DFT results

| crystal | space group | system | method | remark | result |
|---|---|---|---|---|---|
| Pd5InP (palladium indium phosphide) | P4/mmm | (112) slab, 2 Pd termination above PdInP | r²SCAN | - | direction-averaged surface stress (tensile positive) 1.9 N/m |
| Ba2NdSbO6 | R-3 | N on O's site | HSE | 4f levels left out | charge-state transition level (2+/3+) referenced to the VBM 0.38 eV; charge-state transition level (2+/3+) under the CBM 5.35 eV; charge-state transition level (0/2+) referenced to the VBM 1.55 eV; charge-state transition level (0/2+) under the CBM 4.17 eV; charge-state transition level (−/0) referenced to the VBM 2.25 eV; charge-state transition level (−/0) under the CBM 3.48 eV |